When HfCl4 adsorbed on a full inhibitor layer of butylphosphonic acid (bound by BuPO3H2 → PC4H10O3* + ½ H2; 5.4 per nm²) on bare W(110) surface (1.48 nm² cell) is calculated with r2SCAN+rVV10 (remark: the reference layer relaxed to a lower form), the nearest-neighbour distance from the molecule's Hf to inhibitor H is 3.37 Å, the Hf height of the precursor above the pristine layer's top heavy atom is 2.0 Å and the net Bader charge of the adsorbed molecule is -0.12 e. We ran r2SCAN+rVV10 on HfCl4 adsorbed on a full inhibitor layer of benzotriazole (bound by benzotriazole → C6H4N3* + ½ H2; 4.7 per nm²) on bare Cu(111) (1.48 nm² cell) and found that its nearest-neighbour distance from the molecule's Hf to inhibitor H is 3.40 Å, its Hf height of the precursor above the pristine layer's top heavy atom is 3.3 Å and its net Bader charge of the adsorbed molecule is 0.01 e.